Computed values

r²SCANh run on NaMnH3 in P4/mmm finished: volume = 10.5 Å3/atom
GGA-PBE run on K₃PO₄ in Cmc2₁ finished: calculated density = 2.49 g/cm^3, energy relative to competing phases = 28 meV atom⁻¹, crystal binding energy relative to isolated atoms = 4.48 eV/atom; vs experimental value: K3PO4 (phase not stated): density 2.564 g/cm³ (290 K, orthorhombic)
r²SCAN+U run on NiMn(TeO₃)₂ in P2₁/c finished: formation energy per atom = -1.36 eV/atom
HSE06 run on VI2 in Pbcn finished: computed energy gap = 3.09 eV
r²SCAN run on HgCd3Bi4 in P21 finished: total magnetic moment per atom = 0.00 μB/atom
r²SCAN, Reuss's bound at 300 K run on La₃Au₄Si₄ in Immm finished: bulk modulus in the Reuss approximation at T = 300 K from the r2SCAN meta-GGA = 97.6 GPa
r²SCAN run on half-Heusler MgCuBi in F-43m finished: formation energy per atom = -0.15 eV/atom
HSE06 run on Li2CoRhS4 in C2/c finished: computed energy gap = 1.95 eV
r²SCAN run on B₄AsP₃ in P-43m finished: formation energy per atom = -0.38 eV/atom
r²SCAN+rVV10 run on KMnS2 in C2/c finished: computed smallest direct gap = 0.64 eV
GGA-PBE run on Cs2EuMg2Te4 in Ima2 finished: formation energy per atom = -1.13 eV/atom
r²SCAN run on Ba₇PdZn in C2/m finished: volume = 50.9 Å3/atom
HSE06 run on KLaIrH₅ in P4/nmm finished: computed energy gap = 0.71 eV
HSE06 run on NbI₃Br in C2/m finished: computed smallest direct gap = 1.46 eV
r²SCAN run on Cs4Ba3Mg10P10 in I4/mmm finished: calculated density = 3.49 g/cm^3, energy relative to competing phases = 29 meV atom⁻¹, crystal binding energy relative to isolated atoms = 3.17 eV/atom
r²SCAN run on BaAuBO3 in Cmcm finished: total magnetic moment per atom = 0.00 μB/atom
r²SCAN+U run on MnSiO₄ in C2/m finished: compression modulus = 165 GPa
r²SCAN run on MgPtIn₂ in Cmcm finished: shear modulus = 21 GPa, Young's modulus E = 58 GPa
PET-OMat run on CeVB₄ in Cmmm, temperature: 1200 finished: thermal expansion anisotropy (α_max − α_min along the cell axes) from 300 K to 1200 K in MD with a universal potential = 0.4 ppm/K
GGA-PBE run on alpha-Zr finished: calculated density = 6.48 g/cm^3, energy relative to competing phases = 0 meV atom⁻¹, crystal binding energy relative to isolated atoms = 6.20 eV/atom, DOS at E_F = 0.97 per eV per atom; vs experimental value: density 6.49 g/cm³ (hcp, 298 K), cohesive energy 609 kJ/mol, or 6.31 eV per atom (atomisation enthalpy)
GGA-PBE run on KPtTl in P6₃/mmc finished: total magnetic moment per atom = 0.00 μB/atom
r²SCAN+U run on SrMnOF₄ in P2₁ (remark: the magnetic order is undecided) finished: total magnetic moment per atom = 0.43 μB/atom
r²SCAN+rVV10 run on CsCd₄Sb₃ in R-3m finished: compression modulus = 33 GPa
r²SCAN+rVV10 run on RaCa2Bi2 in Pnma finished: formation energy per atom = -1.02 eV/atom
r²SCAN run on TlIF6 in R-3m finished: calculated density = 5.23 g/cm^3, crystal binding energy relative to isolated atoms = 2.79 eV/atom
r²SCAN+rVV10 run on ZrNI in Amm2 finished: calculated density = 5.55 g/cm^3, energy relative to competing phases = 59 meV atom⁻¹, crystal binding energy relative to isolated atoms = 5.68 eV/atom; vs experimental value: ZrNI (FeOCl type, Pmmn): density 5.31 g/cm³ (X-ray density, X-ray powder diffraction)
r²SCAN+U run on KMn(CO₃)F in P-6c2 finished: computed energy gap = 4.18 eV
HSE06 run on Rb2MoSe4 in Pnma finished: computed energy gap = 1.57 eV
GGA-PBEsol run on Li3Sc3Nb2C4 in R-3m finished: volume = 15.1 Å3/atom
QSGW with the vertex run on KLaO₂ in R-3m finished: E_g (QSGW with vertex corrections) = 6.75 eV, minimum direct band gap from QSGW with vertex corrections = 6.75 eV
r²SCAN+rVV10 run on Ba₂BiO₃I in P2/m finished: formation energy per atom = -2.24 eV/atom
r²SCAN+D4 run on (S2F3)(AsF6) in P21 finished: formation energy per atom = -1.83 eV/atom